Calculated properties

formula & space group & method & result \\
\hline
Ti-In compound Ti4In & No. 71 & r2SCAN & electrons per atom (filled shells, Ti 3d) 2.9; band centre from the Fermi level (filled shells, Ti 3d) -1.31 eV; electrons per atom (filled shells, In 5s) 1.2; band centre from the Fermi level (filled shells, In 5s) -6.28 eV; electrons per atom (filled shells, In 5p) 2.7; band centre from the Fermi level (filled shells, In 5p) -2.78 eV \\
Mg-Zn-Al compound Mg3Zn3Al8 & No. 71 & r2SCAN & electrons per atom (filled shells, Zn 3d) 9.9; band centre from the Fermi level (filled shells, Zn 3d) -8.03 eV; electrons per atom (filled shells, Al 3p) 2.6; band centre from the Fermi level (filled shells, Al 3p) -3.72 eV \\
Sr4Ce3PuN8 & R-3m & r2SCAN & electrons per atom (filled shells, Pu 5f) 4.9; band centre from the valence band top (filled shells, Pu 5f) -1.17 eV; electrons per atom (filled shells, N 2p) 4.2; band centre from the valence band top (filled shells, N 2p) -1.85 eV \\
Y-Mg-Zn-In compound YMgZnIn & No. 216 & r2SCAN & electrons per atom (filled shells, Y 4d) 2.7; band centre from the Fermi level (filled shells, Y 4d) -2.52 eV; electrons per atom (filled shells, Zn 3d) 10; band centre from the Fermi level (filled shells, Zn 3d) -7.73 eV; electrons per atom (filled shells, In 5s) 1.3; band centre from the Fermi level (filled shells, In 5s) -6.36 eV \\
calcium gallium ruthenium oxide Ca2GaRuO6 & No. 14 & r2SCAN & electrons per atom (filled shells, O 2p) 5.0; band centre from the valence band top (filled shells, O 2p) -2.91 eV \\
F16 H4 Mn1 Sb2 & No. 2 & r²SCAN+U+rVV10 & electrons per atom (filled shells, H 1s) 0.3; band centre from the valence band top (filled shells, H 1s) -7.69 eV; electrons per atom (filled shells, F 2p) 5.6; band centre from the valence band top (filled shells, F 2p) -3.90 eV \\
La-Y-Rh compound LaY4Rh5 & No. 123 & r2SCAN & electrons per atom (filled shells, Rh 4d) 8.4; band centre from the Fermi level (filled shells, Rh 4d) -2.35 eV \\
Ba-Pd-Cu compound Ba2PdCu & No. 11 & r2SCAN & electrons per atom (filled shells, Ba 5p) 6.0; band centre from the Fermi level (filled shells, Ba 5p) -14.27 eV; electrons per atom (filled shells, Pd 4d) 9.7; band centre from the Fermi level (filled shells, Pd 4d) -2.83 eV; electrons per atom (filled shells, Cu 3d) 9.9; band centre from the Fermi level (filled shells, Cu 3d) -2.77 eV \\
scandium molybdenum indium carbide Sc2Mo4In3C3 & No. 15 & r2SCAN & electrons per atom (filled shells, In 5p) 2.2; band centre from the Fermi level (filled shells, In 5p) -3.22 eV; electrons per atom (filled shells, C 2p) 3.2; band centre from the Fermi level (filled shells, C 2p) -4.63 eV \\
Ag-Al-Sn compound Ag8AlSn2 & No. 2 & r2SCAN & electrons per atom (filled shells, Ag 4d) 9.8; band centre from the Fermi level (filled shells, Ag 4d) -5.21 eV; electrons per atom (filled shells, Al 3p) 2.5; band centre from the Fermi level (filled shells, Al 3p) -3.62 eV; electrons per atom (filled shells, Sn 5s) 1.6; band centre from the Fermi level (filled shells, Sn 5s) -7.55 eV \\
plutonium manganese silicide PuMn2Si2 & No. 139 & r2SCAN & electrons per atom (filled shells, Pu 6d) 2.8; band centre from the Fermi level (filled shells, Pu 6d) -3.29 eV; electrons per atom (filled shells, Pu 5f) 5.3; band centre from the Fermi level (filled shells, Pu 5f) -1.23 eV; electrons per atom (filled shells, Mn 3d) 5.6; band centre from the Fermi level (filled shells, Mn 3d) -2.86 eV \\
Ti-Mo-Pt compound Ti3Mo2Pt & No. 123 & r2SCAN & electrons per atom (filled shells, Ti 3d) 2.8; band centre from the Fermi level (filled shells, Ti 3d) -1.71 eV; electrons per atom (filled shells, Mo 4d) 5.5; band centre from the Fermi level (filled shells, Mo 4d) -1.72 eV; electrons per atom (filled shells, Pt 5d) 8.9; band centre from the Fermi level (filled shells, Pt 5d) -4.07 eV \\
O5 S1 Te1 & No. 2 & r²SCAN+rVV10 & electrons per atom (filled shells, O 2p) 4.8; band centre from the valence band top (filled shells, O 2p) -2.94 eV \\
F1 O4 Pb1 Re1 & No. 12 & r²SCAN+rVV10 & electrons per atom (filled shells, O 2p) 4.7; band centre from the valence band top (filled shells, O 2p) -2.79 eV; electrons per atom (filled shells, F 2p) 5.6; band centre from the valence band top (filled shells, F 2p) -2.15 eV \\
Ba2AlNpS6 & Fm-3m & r2SCAN & electrons per atom (filled shells, Ba 5p) 6.0; band centre from the Fermi level (filled shells, Ba 5p) -13.02 eV; electrons per atom (filled shells, Al 3p) 1.8; electrons per atom (filled shells, Np 6d) 2.8; electrons per atom (filled shells, Np 5f) 4.0; band centre from the Fermi level (filled shells, Np 5f) -1.59 eV \\
UO2F2 (uranyl fluoride) & No. 166 & r²SCAN+rVV10 & electrons per atom (filled shells, F 2p) 5.5; band centre from the valence band top (filled shells, F 2p) -3.38 eV \\